Q: What does r2SCAN meta-GGA give for CsPt5SnTe2 in Cmmm (temperature: 800, phases: crystal)?
A: The volume of the crystal at 800 K, by ab initio dynamics is 24.65 Å³ per atom.